{"formula": "UCuSb2", "sg": "P21/m", "xc": "r2SCAN", "worst-axis ρ0λ [×10⁻¹⁶ Ω m²]": 50.1, "current spin polarisation P [%]": -58}
{"formula": "UOsB₄", "sg": "No. 65", "xc": "r2SCAN", "maximum spin moment within an atomic sphere [μ_B]": 1.52}
{"formula": "MgSnP₁₄", "sg": "No. 62", "case": "119Sn Mössbauer resonance", "xc": "r2SCAN", "Sn Mössbauer shift δ (w.r.t. CaSnO₃ or SnO₂) [mm/s]": 3.24, "Mössbauer quadrupole splitting of tin [mm/s]": 1.71, "electric field gradient (EFG) Vzz at tin nuclei [×10²¹ V/m²]": -20.6, "(Vxx − Vyy)/Vzz at the Sn site": 0.09}
{"formula": "SmPdHg", "sg": "P-62m", "xc": "r2SCAN", "ħω_p (intraband, unscreened) [eV]": 3.50, "lowest principal unscreened plasma frequency [eV]": 3.03, "lowest plasmon energy [eV]": 10.50, "plasmonic quality factor −ε1/ε2 at 633 nm": 0.11, "percentage of solar radiation absorbed by an opaque slab [%]": 41, "visible light transmission (VLT) through a 10 nm film [%]": 32}
{"formula": "C22H12S2", "sg": "P1", "xc": "r2SCAN+rVV10", "conduction-band effective mass [m_0]": 4.90}
{"formula": "AsTe", "sg": "No. 225", "xc": "r2SCAN+rVV10", "K0 [GPa]": 71}
{"formula": "Ti₃Ni₄Zn", "sg": "No. 166", "xc": "r2SCAN", "volume-normalised absorption cross-section of a small spherical particle in water over 400–700 nm [μm²/μm³]": 10, "volume-normalised absorption cross-section of a small spherical particle in water over 700–1350 nm [μm²/μm³]": 7.7}
{"formula": "TlBa2CuO5", "sg": "P4/mmm", "xc": "r2SCAN", "ħω_p (intraband, unscreened) [eV]": 2.25, "percentage of solar radiation absorbed by an opaque slab [%]": 75, "visible light transmission (VLT) through a 10 nm film [%]": 83, "average interband ε₂ between 800 and 2500 nm": 5.5}